DFT-PBEsol predicts that the band of the antisymmetric deformation of CH3 bonded to N (4 modes per cell) at the reacting site before the step O-Hf(C5H5)(NMe2)(OH)* + H2O → O-Hf(C5H5)(OH)2* + HNMe2 (earlier: HfCp(NMe2)3 binds at O-H and loses NMe2 as HNMe2, then H2O replaces the grafted group's NMe2 with OH, releasing HNMe2) on α-cristobalite SiO2(101) with 4.9 single silanols per nm² (1.6 nm² cell) (remark: such values missed their lab check in r2SCAN+rVV10) has an intensity-weighted band center in the harmonic approximation of 1418 cm-1.